Calculated properties

At the all-electron r2SCAN ΔSCF on r2SCAN+rVV10 geometries level, an As atom (bonded to 3 Cl) of gaseous arsenic trichloride (AsCl3) (isolated molecule) (remark: its lab check passed, but lacked some of these elements) shows an As 3d5/2 CLS relative to As coordinated to 3 H in an isolated AsH<sub>3</sub> molecule of 2.42 eV.
According to PBEsol ΔSCF on r2SCAN+rVV10 geometries, a surface As atom (bonded to 3 Ga, and to Al of the adsorbate; 0.1 Å below the adsorbate-free surface's top heavy atom; one of 2 alike) beside the adsorbed product of the step AlMe3 → AlMe2* + Me* on clean (110) surface of GaAs (coverage 0.74 per nm²) (remark: its lab check passed, but had no case like this; the product may have lower forms) has a ΔE<sub>B</sub>(As 3d5/2) relative to the substrate line of -0.07 eV.